Compound; Symmetry; Theory; Elastic modulus c44 [GPa]; Elastic modulus c55 [GPa]; Elastic modulus c66 [GPa]; Elastic modulus c15 [GPa]; Elastic modulus c25 [GPa]; Elastic modulus c35 [GPa]
La₂Rh₂Ga; C2/c; r2SCAN; 21.2; 14.6; 32.2; -7.0; 11.2; 2.8